DFT results

Q: What does harmonic transition-state theory on optB88-vdW//rev-vdW-DF2 give for CH3OH* → CH3O* + H* on Rh(111) precovered with 6.0 CO/nm² (1.01 nm² cell) (remark: the same calculation in rev-vdW-DF2 missed its lab check on clean surfaces' barriers)?
A: The log10 of the forward rate coefficient in s⁻¹ at 200 °C is 2.7, the log10 of the forward rate coefficient in s⁻¹ at 300 °C is 4.6, the log10 of the forward rate coefficient in s⁻¹ at 400 °C is 6.0 and the 300 °C reverse rate constant per site at unit coverages, log10(k/s⁻¹) is 4.3.

Q: What does HSE06-D3(BJ)//r²SCAN+rVV10 give for the ligand transfer F* + AlCl(CH3)2 → Cl* + AlF(CH3)2, which hands Cl to a top Ga atom (originally bonded to 6 F) on sixfold-coordinated site on GaF3(01-12) (2.01 nm² cell) (remark: r2SCAN+rVV10 missed its lab check on barriers; a higher saddle may lie on the way; a lower path may exist)?
A: The E_TS − E_IS is 1.04 eV, the relative energy of the transition state, with the separated reactants as zero is -1.16 eV, the reverse activation energy from the adsorbed products is 1.76 eV and the overall barrier including desorption (largest rise from any state to a later one) is 2.46 eV.

Q: What does LAK on r²SCAN geometries give for an O atom (bonded to 1 Ga and 2 Zn; 3.55 Å from the defect) at an O vacancy holding one H (charge +1; as H on metal; the missing O was bonded to 2 Ga and 1 Zn; nearest metals Ga at 1.8 Å, Ga at 2.1 Å, Ga at 3.2 Å, Zn at 3.4 Å and Zn at 3.4 Å) in amorphous multicomponent oxide with In, Ga and Zn cations in a mole ratio of 1:1:2 (remark: such values missed their lab check; a learned potential made the glass; includes a lasting rearrangement of the glass)?
A: The ¹⁷O QCC (C_Q) is 4.89 MHz.

Task: estimate the RPBE//rev-vdW-DF2 result for NH2/t-WSi2(112), Si-terminated surface (1.24 nm² cell) (remark: not checked against measurements; the surface itself rearranges).
Answer: E_f per adsorbate at 13.7 nm⁻² (average, referenced to NH3(g) and H2(g)) 0.04 eV and E_f per adsorbate at 16.1 nm⁻² (average, referenced to NH3(g) and H2(g)) 0.31 eV

Task: estimate the RPBE//r²SCAN+rVV10 result for the reaction Al* + F* + H(Me2amd)(g) → Al(Me2amd)* + HF(g) (Me2amd = N,N'-dimethylacetamidinate) at a top Al atom (originally bonded to 3 F and 3 O) on fluorinated alpha-Al2O3(0001), 10.2 F/nm² (in a rebuilt form of the surface, 1.37 nm² cell) (remark: not checked against measurements; the starting site has a lower form; the surface has many rebuilt forms, and lower ones may exist).
Answer: reaction energy for uptake of the ligand -0.11 eV

Q: What does r²SCAN+rVV10//rev-vdW-DF2 give for a CH2NH adsorbate on γ-phase TiAl(110) with Al termination (remark: the same calculation in rev-vdW-DF2 missed its lab check on binding energies; the slab's lower magnetic state isn't used)?
A: The harmonic Gibbs free energy of adsorption at 10 Pa and 200 °C is -0.44 eV, the harmonic Gibbs free energy of adsorption at 10 Pa and 300 °C is -0.16 eV and the harmonic Gibbs free energy of adsorption at 10 Pa and 400 °C is 0.11 eV.

Task: estimate the ωB97X-D3(BJ) result for the gas-phase abstraction MoHCp(CO)3 + H → MoCp(CO)3 + H2.
Answer: q_Hirshfeld(Mo) in product 1 0.32 e, d(H–H) of the new bond in the second product 0.76 Å and Mayer bond order between the two newly bonded H atoms of the second product 1.00

Task: estimate the r²SCAN+rVV10 result for the reaction HF(g) → F(surface) + 1/2 H2(g) on F-covered Cu(111) at a coverage of 1.5 F atoms/nm², starting from the clean surface (0.66 nm² cell) (remark: this method missed its lab check).
Answer: mean reaction energy between zero coverage and this coverage -0.38 eV

Q: What does PBEsol ΔSCF on r²SCAN+rVV10 geometries give for a C atom (in a molecule with no bond to the surface; bonded to 2 H and 2 C) of intact adsorbed Si(nPr)Cl3 on a-SiO2 functionalized with OH at 4.1 groups/nm² (coverage 0.69 per nm²) (remark: not checked against measurements; one small patch, and a learned potential made the glass; the surface is metastable, as it has a lower form)?
A: The core-level C 1s binding-energy shift (relative to C bonded to 2 H and 2 C in gaseous Si(nPr)Cl3) is -0.89 eV.

Q: What does PBEsol on HSE06 geometries give for the (V_C + Al_Si) complex in 4H-silicon carbide (4H polytype, charge -2, spin 1/2, on the hexagonal site of Si and the quasi-cubic site of C, about Cs symmetry, nucleus: Al with 3 C at 2.05 to 2.11 Å and 1 Si at 2.64 Å, part of the defect, 2.74 Å from the atom with the most spin) (remark: the isotropic part lacks core polarization)?
A: The ²⁷Al isotropic hyperfine coupling constant is -3.64 MHz and the ²⁷Al anisotropic hyperfine constant b (A∥ = a + 2b) is 4.05 MHz.

Q: What does r2SCAN meta-GGA give for a Zn atom (with a share of the trapped electrons; neighbours O at 1.93, 2.00 and 2.00 Å; nearest metal In at 2.49 Å; 2.43 Å from the defect) at interstitial H (charge -1; as a hydroxyl; nearest metals Zn at 2.4 Å, In at 2.7 Å, In at 2.8 Å, Zn at 2.9 Å and In at 2.9 Å) in amorphous InGaZnO4 with a low mass density of 4.75 g cm⁻³ (remark: such values missed their lab check; a learned potential made the glass; metals trap two of the electrons, and in HSE06 such forms are almost never as stable as charge +1; includes a lasting rearrangement of the glass)?
A: The ⁶⁷Zn quadrupolar coupling constant C_Q is -16.3 MHz and the η_Q is 0.40.

Q: What does HSE06 ΔSCF on r²SCAN+rVV10 geometries give for a C atom (bonded to 3 H and O) of intact adsorbed MeOH on fluorinated monoclinic HfO2(-111), with 18.3 F per nm² (coverage 0.76 per nm²) (remark: not checked against measurements; the surface is metastable, as it has a lower form; a bond of the surface opens)?
A: The C 1s XPS chemical shift from C bound to 3 H and one O in gaseous methanol is 0.52 eV.